Simulation summary

r2SCAN+rVV10 predicts that Sn_4 on Si(100)-(2×1) fully terminated by H at one H per dimer atom (lowest-lying isomer found, unreacted with the support) (remark: this method missed its lab check; rests on an intact structure that is metastable against reacting with the surface) has a binding energy per atom against free atoms (positive if bound) of 2.43 eV and an energy to split into adsorbed clusters of 2 and 2 atoms of 2.05 eV.
DFT (PBEsol) gives a 6-atom Nb cluster on Al(111) (lowest form found, unreacted with the surface) (remark: the same calculation in r2SCAN+rVV10 missed its lab check; a larger cell may hold a lower, longer shape; rests on an intact structure that is metastable against reacting with the surface; the program warned about an electronic state) a binding energy per atom against free atoms (positive if bound) of 6.23 eV.
rev-vdW-DF2 gives a cluster of 5 Sb atoms on a 4H-SiC(0001) surface whose top-layer Si atoms are each terminated by a single H (lowest-lying isomer found, unreacted with the support) (remark: the same calculation in r2SCAN+rVV10 missed its lab check) a binding energy per atom against free atoms (positive if bound) of 2.37 eV and an energy to split into adsorbed clusters of 3 and 2 atoms of 2.24 eV.
rev-vdW-DF2 gives a 3-atom Sn cluster on the bare, p(2×2)-reconstructed Ge(100) surface with buckled dimers (lowest-lying isomer found, unreacted with the support) (remark: the same calculation in r2SCAN+rVV10 missed its lab check; the program warned about an electronic state; the flat form isn't level) a binding energy per atom against free atoms (positive if bound) of 3.41 eV.
rev-vdW-DF2 predicts that 5-atom Sn cluster on a free-standing MoS2 monolayer with 1/16 of the top-layer S atoms removed (lowest-lying isomer found, unreacted with the support) (remark: the same calculation in r2SCAN+rVV10 missed its lab check; the program warned about an electronic state) has a binding energy per atom against free atoms (positive if bound) of 3.05 eV.
HSE06+D3(BJ)//r2SCAN+rVV10 predicts that Mn_6 on bare wz-ZnO(10-10) (lowest-lying isomer found, unreacted with the support) (remark: the same calculation in r2SCAN+rVV10 missed its lab check; a larger cell may hold a lower, longer shape; the flat form isn't level) has a binding energy per atom against free atoms (positive if bound) of 2.22 eV.
HSE06+D3(BJ)//r2SCAN+rVV10 gives a 6-atom Nb cluster on bare GaN(10-10) (lowest form found, unreacted with the surface) (remark: the same calculation in r2SCAN+rVV10 missed its lab check; a larger cell may hold a lower, longer shape; rests on an intact structure that is metastable against reacting with the surface; the program warned about an electronic state; the flat form isn't level) a binding energy per atom against free atoms (positive if bound) of 5.34 eV and an energy to split into adsorbed clusters of 4 and 2 atoms of 1.49 eV.